Within scalar-relativistic MP2, an isolated system of one neutral scandium atom and one neutral gold atom (lowest-energy state found, with respect to the isolated atoms) (remark: not checked against measurements) is found to have an interaction energy at a separation of 1 Å of 155.4 eV, an interaction energy at a separation of 1.1 Å of 97.88 eV, an interaction energy at a separation of 1.2 Å of 61.95 eV, an interaction energy at a separation of 1.3 Å of 39.19 eV, an interaction energy at a separation of 1.4 Å of 24.69 eV and an interaction energy at a separation of 1.5 Å of 15.13 eV.
the surface reaction AlH3Cl* + ScCl2* ⟶ AlH2Cl* + ScHCl2* on the Al/Sc-terminated Al3Sc(111) slab was studied in harmonic transition-state theory on optB88-vdW//rev-vdW-DF2 (remark: the same calculation in rev-vdW-DF2 missed its lab check on barriers; the barrier may be too low, as DFT didn't follow the whole path), where its log10 kb (s⁻¹ per site, unit coverages) at 300 °C equals 10.7.
the gas-phase DEA reaction WCl(OH) + e⁻ → W(OH) + Cl⁻ was studied in ωB97M-V//ωB97X-D3(BJ) (remark: not checked against measurements; a ground state's spin is unsure), where its reaction threshold energy from thermochemistry at 0 K equals 1.33 eV.
Within B2GP-PLYP-D3(BJ)//ωB97X-D3(BJ), the production of SiH3⁻ plus AlH by dissociative attachment of a free electron to vapor-phase AlH(SiH3) (remark: not checked against measurements) is found to have a reaction threshold energy from thermochemistry at 0 K of 0.31 eV.
Ti incorporated on the Si sublattice (Ti_Si) in 4H-silicon carbide (4H polytype, charge -1, spin 1/2, on the quasi-cubic site of Si, about C1 symmetry, nucleus: Ti with 4 C at 2.02 to 2.12 Å, part of the defect and with the most spin) was studied in DD-PBE0 on HSE06 geometries (remark: transition-metal guests' couplings missed their lab check; not fully relaxed; sensitive to the k-mesh; much of the isotropic part may be the PAW potential's error; the orbital term is left out, and may be large), where its isotropic hyperfine parameter a for ⁴⁷Ti equals 24.9 MHz.
the gas-phase dissociation AlMe3(NCMe) → AlMe3 + MeCN (NCMe: acetonitrile) was studied in B2GP-PLYP-D3(BJ)//ωB97X-D3(BJ) (remark: not checked against measurements), where its BDE at 0 K equals 0.74 eV.
Within r2SCAN+rVV10, an N dangling bond (backed by two Si) near the interface of Si3N4 on the polar faces of Al0.25Ga0.75N (2.4 Å into the amorphous Si3N4 from interface 2, the N face, (000-1), of Al0.25Ga0.75N against Si3N4, total charge 0, reaction: N• + H2 → N-H + H) (remark: one path at one site in one model; an end point may not be fully relaxed; the end differs between HSE06 and r2SCAN; not checked against measurements) is found to have an energy of the final state with respect to the neutral dangling bond plus free H2 of 0.31 eV.
The reaction HfCl4 → HfCl3* + Cl* at a full inhibitor layer of acetic acid (bound by AcOH → C2H3O2* + ½ H2; 7.2 per nm²) on bare Pt(111) (1.67 nm² cell, gas at 10 Pa) was studied in transition-state theory on optB88-vdW//r2SCAN+rVV10 (remark: not checked against measurements; a higher saddle may lie on the way; from a constrained structure, not a true saddle; includes a rearrangement of the surface; the inhibitors move aside, over an unknown barrier; the top may be a constrained point on the way into the layer; with estimated vibrations), where its log10 of the surface reaction rate constant relative to the adsorbed state, k in s⁻¹, T = 250 °C equals 6.8.
A lattice vacancy (Vac_Si) in diamond cubic silicon (charge -1, spin 1/2, about C2v symmetry, nucleus: Si with 4 Si at 2.36 to 2.40 Å, 2.4 Å from the atom with the most spin, mean of 2 alike) was studied in PBEsol on HSE06 geometries (remark: not the lowest state that a search found; the ground state is unsure), where its integrated spin magnetization in the atom's Voronoi volume equals 0.049 electrons.
Within r2SCAN meta-GGA, ruthenium aluminide (Pm-3m) (relaxed [111] tensile loading at a fixed hydrostatic pressure of 8 GPa, with the pressurized crystal as the stress and strain reference) (remark: run without spin, though a magnetic state lies lower at the highest stress) is found to have a d(Ru–Al) of the most stretched bond at tensile strain ε = 12.5% of 2.872 Å.
the gas-phase reaction Ni(acac)2 → Ni(acac) + acac (acac: acetylacetonato) was studied in ωB97M-V//PBE0-D3(BJ) (remark: not checked against measurements; spin-contaminated; a ground state's spin is unsure), where its bond dissociation enthalpy at 298 K equals 362.6 kJ mol⁻¹, its Gibbs free energy change of the reaction at 298 K and 1 bar equals 294 kJ mol⁻¹, its Gibbs free energy change of the reaction at 500 K and 1 bar equals 246 kJ mol⁻¹ and its Gibbs free energy change of the reaction at 700 K and 1 bar equals 198 kJ mol⁻¹.
Within PBE0-D3(BJ)//ωB97X-D3(BJ), the reaction Re(OH)2(g) + e⁻ → Re(OH)⁺(g) + OH(g) + 2e⁻ (remark: not checked against measurements; includes a large, rough spin-orbit shift; a ground state's spin is unsure) is found to have a reaction threshold energy from thermochemistry at 0 K of 12.10 eV.
Within PBE0-D3(BJ)//ωB97X-D3(BJ), the gas-phase dissociative electron attachment e⁻ + CuCl(N2) → Cu(N2) + Cl⁻ (remark: not checked against measurements; a ligand is only loosely held, with no true bond) is found to have a reaction threshold energy from thermochemistry at 0 K of 1.19 eV.
the surface reaction cyclo[C(CHCH2)CHCHCHCHCH](ads) → cyclo[C(CHCH)CHCHCHCHCH](ads) + H(ads) on Ru(0001) was studied in harmonic transition-state theory on r2SCAN+rVV10//rev-vdW-DF2 (remark: the same calculation in rev-vdW-DF2 missed its lab check on barriers), where its log10 kf(200 °C) in s⁻¹ equals 8.8, its log10 kf(300 °C) in s⁻¹ equals 9.5, its log10 kf(400 °C) in s⁻¹ equals 10.1, its log10 kb (s⁻¹ per site, unit coverages) at 300 °C equals 6.4 and its log10 of the reactive sticking coefficient at 300 °C equals 0.0.
The reaction O-[C4H12NSi]* + HfCp2Me2 → O-Hf(C5H5)2Me* + [C4H12NSi]Me (HfCp2Me2 = bis(cyclopentadienyl)dimethylhafnium) at a full inhibitor layer of bis(dimethylamino)dimethylsilane (bound by SiMe2(NMe2)2 + H* → SiC4H12N* + C2H7N; 1.7 per nm²), less one molecule per cell, on amorphous HfO2 with 6.7 OH/nm² (1.19 nm² surface unit cell) was studied in optB88-vdW//r2SCAN+rVV10 (remark: not checked against measurements; an unconfirmed saddle; one patch of a glass that a learned potential made; other bonds change too), where its ΔE‡ relative to the separated reactants equals 1.42 eV and its activation energy Ea referenced to the adsorbed state equals 2.78 eV.
Within RPBE//rev-vdW-DF2, the elementary step cyclo[C(C)CHCHCHCH]* + O* -> cyclo[C(C)CCHCHCH]* + OH* on the Rh(211) surface is found to have an activation energy relative to the separately adsorbed reactants of 1.65 eV.
Within HSE06 on r2SCAN geometries, a Zn atom (bonded to 4 O; 3.66 Å from the defect) at an O vacancy (charge 0; the missing O was bonded to 1 Ga and 2 Zn; nearest metals Zn at 1.5 Å, Ga at 1.6 Å, Zn at 1.8 Å, Zn at 3.4 Å and In at 3.6 Å) in a-In–Ga–Zn–O with cation ratio In:Ga:Zn = 1:1:4 (remark: such values missed their lab check; a learned potential made the glass) is found to have a ⁶⁷Zn quadrupolar coupling constant C_Q of -12.9 MHz.
Within harmonic transition-state theory on RPBE//rev-vdW-DF2, the reaction MoF* → Mo* + F* on Mo(110) precovered with 10.7 F per nm² (1.12 nm² surface supercell) (remark: the layer rearranges into a higher form than its reference, and a lower one may exist; the layer has a lower arrangement that the search missed; the saddle has no imaginary mode on a rigid slab) is found to have a log10 kf(200 °C) in s⁻¹ of 4.4, a log10 kf(300 °C) in s⁻¹ of 5.7, a log10 kf(400 °C) in s⁻¹ of 6.6 and a log10 kb (s⁻¹ per site, unit coverages) at 300 °C of 8.9.
Within ωB97M-V//ωB97X-D3(BJ), gaseous NbOCl2 (name: dichlorooxoniobium) (remark: a ground state's spin is unsure) is found to have a proportion of Nb 4d character in the extra electron's orbital in the optimised anion structure of 82 %, a proportion of Cl 3p character in the extra electron's orbital in the optimised anion structure of 14 %, a weight of the relaxed anion's excess-electron orbital outside the span of the occupied free-atom shells of 4 % and a root-mean-square (RMS) radius of the orbital occupied by the extra electron in the geometry-optimized anion of 1.5 Å.
SiH2Cl2 adsorbed on fluorinated anatase TiO2(101), with 5.2 terminal F and 5.2 bridging F per nm² (molecular adsorbate, areal density 0.86 nm⁻²) was studied in r2SCAN+rVV10 (remark: not checked against measurements), where its binding energy to the surface (negative if bound) equals -0.35 eV.
An O atom (of a hydroxyl; neighbours Ga at 1.98 Å (which has 5 O), Zn at 2.04 Å (5 O), Ga at 2.26 Å (5 O); H at 0.967 Å; 0.97 Å from the defect) at interstitial H (charge +1; as a hydroxyl; nearest metals Zn at 2.4 Å, Ga at 2.6 Å, Ga at 2.6 Å, In at 3.1 Å and Zn at 3.2 Å) in low-density a-InGaZnO4 model with ρ = 5.53 g·cm⁻³ (1 eV smearing, energy calibration from the experimental ZnO peak position) was studied in r2SCAN with half a core hole (remark: not checked against measurements; a learned potential made the glass), where its peak absorption cross section at the oxygen K edge (1st peak out of 4) equals 1.11 Mb, its σ_peak (O K-edge, 2nd of 4 peaks) equals 1.16 Mb, its O K-edge XAS peak height (absolute cross section, 3rd of 4 peaks) equals 1.06 Mb and its O K-edge absorption cross section at the 4th of 4 peaks equals 0.48 Mb.
Within PBEsol ΔSCF on r2SCAN+rVV10 geometries, a Zr atom (bonded to 4 Cl, and to 3 O of the surface) of intact adsorbed ZrCl4 on clean (0001) face of Al2O3 in the alpha phase (adsorbate coverage of 0.73 per nm²) (remark: its lab check passed, but had no case like this; its calibration, in a metal, may not carry over; less sure, as electrons probably drifted into a level that the hole pulls down; less sure for a transition metal in a compound) is found to have a Zr 3d5/2 binding energy (referenced to the vacuum level of the adsorbate-free surface, calibrated to one measured line) of 187.54 eV.
wurtzite Zn0.67Mg0.33O:Sn with 4.17% cation-site substitution and 4.17% of cation sites vacant for charge compensation (fully relaxed, single Zn28Mg16Sn2O48 SQS) was studied in GGA-PBEsol (remark: not checked against measurements), where its a-axis lattice constant equals 3.291 Å and its lattice constant c equals 5.044 Å.
Within r2SCAN meta-GGA, interstitial F (F_i) diffusion in rock-salt magnesium oxide (path: the lowest for long-range travel, charge -1) (remark: not checked against measurements) is found to have a migration barrier of 0.83 eV, a migration volume (positive if pressure raises the barrier) of 2.2 Å^3, a biaxial strain sensitivity of the activation energy for migration, (001) plane, tension positive, signed minimum over orientations of -290 meV/%, a dE_m/dε for in-plane biaxial strain, (001) plane (ε > 0 in tension, max. over orientations) of 97 meV/%, a min. dE_m/dε over orientations (uniaxial stress ∥ [110], tensile ε > 0) of -192 meV/% and a largest (most positive) strain coefficient of the migration energy among orientations, under uniaxial tension along [110] of 46 meV/%.
The reaction N-H* + RuO4 → N-RuO3(OH)* on β-Si3N4(0001) with 6.0 OH and 6.0 NH per nm² (1.50 nm² cell, gas at 10 Pa) was studied in transition-state theory on rev-vdW-DF2//r2SCAN+rVV10 (remark: this method missed its lab check on sticking probabilities; a lower path may exist; the product can fall back, so it assumes a further step that takes 1 s; the slab has a lower form; with estimated vibrations), where its log10 of net reaction events per site per second at 150 °C, disregarding competing reactions equals -29.9, its log10 of net reaction events per site per second at 250 °C, disregarding competing reactions equals -26.5, its log10 of net reaction events per site per second at 350 °C, disregarding competing reactions equals -24.2 and its log10 of net reaction events per site per second at 450 °C, disregarding competing reactions equals -22.5.
Within ωB97M-V/SMD//B3LYP-D4 with no outer waters, aqueous [Mg(C2H3O2)(H2O)5]⁺ (octahedral, singlet, ligand bound by 1 carboxyl O; ligand, in any protonation state: acetate) is found to have a Wiberg bond index (WBI) for Mg–O(carboxyl) of 0.12, a min. Mg–O(aqua) Wiberg bond order (WBO) of 0.09 and a max Wiberg BO for Mg–aqua bonds of 0.10.
Within PBE0-D3(BJ)/SMD//B3LYP-D4 with 12 explicit outer waters, the aqueous equilibrium [Cr(H2O)6]³⁺ + F⁻ ⇌ [CrF(H2O)5]²⁺ + H2O (remark: the same calculation in ωB97M-V/SMD missed its lab check; the method's mean absolute error on like measurements is 2.2 log units) is found to have a log10 of the association constant at 25 °C of 4.2.
the gas-phase DI channel e⁻ + SiHClI → 2e⁻ + SiClI⁺ + H was studied in PBE0-D3(BJ)//ωB97X-D3(BJ) (remark: not checked against measurements), where its reaction threshold energy from thermochemistry at 0 K equals 11.07 eV.
The reaction SiH3CH3(g) → SiH2CH3* + H* (dissociative adsorption) at the two atoms of one dimer (bare Ge and bare Ge) on clean Si0.5Ge0.5(001)-2×1, strained to the lattice of Si (−2.0%) (2.36 nm² cell) was studied in RPBE//r2SCAN+rVV10 (remark: r2SCAN+rVV10 missed its lab check on barriers; one random arrangement of the alloy), where its Ea (relative to the adsorbed state) equals 0.60 eV, its ΔETS with reactants at infinite separation as reference equals 0.77 eV, its ΔE‡_rev equals 1.54 eV and its overall kinetic barrier (largest cumulative energy climb between any state and a later one) equals 0.77 eV.
One He atom in organosilicate glass (SiCOH) with one methyl group to three Si (modelled as Si30C10O55H30) (at one cell's bottleneck, in a ring of 11 Si and 11 O atoms, centred 1.78 Å from the nearest atom of the undisturbed glass, closest contact He to H 2.09 Å) was studied in r2SCAN+rVV10 (remark: the glass is a bond-switching model), where its length of the diffusive jump over the energy barrier equals 5.2 Å, its net displacement of the most displaced host atom in the barrier-crossing event equals 0.1 Å, its single-hop migration barrier from the shallower site (coarser settings) equals 0.23 eV and its single-hop migration barrier from the deeper site (coarser settings) equals 0.24 eV.
Within LAK on r2SCAN geometries, an In atom (bonded to 6 O; to 5 O without the defect; 3.94 Å from the defect) at an O vacancy (charge +2; the missing O was bonded to 1 In, 1 Ga and 2 Zn; nearest metals Zn at 1.9 Å, In at 2.4 Å, Zn at 2.8 Å, Ga at 2.8 Å and Ga at 3.6 Å) in amorphous In-Ga-Zn oxide (In:Ga:Zn = 2:1:1) (remark: such values missed their lab check, which had only other elements; a learned potential made the glass; includes a lasting rearrangement of the glass; the sign means little, as η is near 1) is found to have a C_Q (e²qQ/h) of ¹¹⁵In of 223 MHz.
the Zn-O bond-breaking reaction between H3PO4 and Zn(OH)(H2O)2-OGa(OH)2(H2O) in water (model cluster for oxides of In, Ga, Zn or Sn, including IGZO and ITO) (1 M etchant, 3 more waters treated explicitly, bond from the metal to the incoming group forms first) was studied in ωB97M-V/C-PCM//B3LYP-D4 (remark: this method missed its lab check; the metal has fewer neighbors than in many solids, so may react far more easily than its film; the metal may hold too few waters; ωB97M-V's barriers on metals are below measured ones; forms with a further bridge, which can be much lower, were left out), where its Gibbs free energy barrier at 25 °C (largest rise from the reactants or any preceding minimum) equals 20.7 kJ mol⁻¹ and its per-bond log10 TST rate (rate in s⁻¹) for 1 M etchant at T = 25 °C equals 9.2.